Task: estimate the transition-state theory on r2SCAN+rVV10 result for the reaction C2H2(g) → C2H2* (addition to dangling bonds; one C atom bonds to each site) at the two atoms of one dimer (bare Ge and bare Ge) on H-terminated Si(001)-(2×1) except at the reaction site (slab model with a 2.36 nm² lateral cell) (remark: this method missed its lab check on barriers).
Answer: log10 of the rate of crossing the barrier in s⁻¹ (from the gas at 1 Torr, per free site, 400 °C) 4.7, log10 of the rate of crossing the barrier in s⁻¹ (from the gas at 1 Torr, per free site, 600 °C) 4.3, log10 of the rate of crossing the barrier in s⁻¹ (from the gas at 1 Torr, per free site, 800 °C) 4.1, log10 of the rate of crossing the barrier in s⁻¹ (from the gas at 1 Torr, per free site, 1000 °C) 4.0, log10 of the rate constant of crossing the barrier in s⁻¹ (from the adsorbed state, 400 °C) 10.5 and log10 of the rate constant of crossing the barrier in s⁻¹ (from the adsorbed state, 600 °C) 10.8

Task: estimate the HSE06-D3(BJ)//r2SCAN+rVV10 result for the reaction Sn* + 4 F* + 3 HCl(g) → Sn vacancy + SnFCl3(g) + 3 HF(g) at a top Sn atom (originally bonded to 6 F) on SnF4(001) surface (periodic surface cell, 1.65 nm² in area) (remark: r2SCAN+rVV10 missed its lab check on which materials etch).
Answer: overall reaction energy per atom removed 2.64 eV